Computed values

Crystal & Space group & Functional & Average bond length from Sr to its 6 closest atoms [Å] \\
\hline
Sr₆SeTeS₄ & C2 & HSE06 & 3.099 \\